Computed values

compound, space group, system, functional, calculated band-gap energy [eV]
Mg2ScPd3, P4/mmm, -1.5% uniaxial strain along [110], sX-LDA, 0.00
Pb4S2SeTe, R3m, -, SOGGA11-X, 2.13